r2SCAN predicts that a Ga atom (bonded to 5 O; to 4 O without the defect; 2.48 Å from the defect) at interstitial H (charge -1; as a hydroxyl; nearest metals Ga at 2.5 Å, Ga at 2.6 Å, Ga at 2.8 Å, Ga at 3.0 Å and Ga at 3.2 Å) in amorphous In-Ga mixed oxide with a molar In-to-Ga ratio of 1:5 (remark: not checked against measurements; a learned potential made the glass; metals trap two of the electrons, and in HSE06 such forms are almost never as stable as charge +1; includes a lasting rearrangement of the glass; without the cell's charged background, about 0.2 eV higher per unit of positive charge; with the core hole its sign may differ) has an initial-state Ga 1s binding-energy shift (relative to its element's mean in the defect-free film) of 0.29 eV and an initial-state Ga 1s binding-energy shift (relative to the same atom without the defect) of -0.14 eV.